Li4TaBiNbVO12 [No. 146]; r2SCAN (remark: doubtful: it includes the strain energy of another functional's geometry); enthalpy of mixing ΔH_mix from the R3 end members Li4TaBiNb2O12 and Li4TaBiV2O12 3.222 meV/atom